DFT results

Formula & Symmetry & System & Functional & Result \\
\hline
orthorhombic Ir3RuRh6Ni2Al12 & Fmm2 & - & SevenNet-l3i5 (machine-learned potential) & ΔH_f -0.99 eV per atom \\
hexagonal Cs6YSc2As3Se3 & P-62m & - & PW91 & calculated energy band gap 0.00 eV \\
In2GaAlO6 & P-6m2 & Zr substituting for In, 1 in 6 & PET-OMat-S (machine-learned potential) & substitution energy E_sub -4.06 eV \\
monoclinic CoNiB2 (cobalt nickel boride) & C2/m & - & PBEsol & ΔH_f -0.38 eV per atom \\